We ran r²SCAN on Ni7Li3Cu2 [Pmm2, #25] and found that its mean distance from Li to its 12 nearest neighbours is 2.516 Å.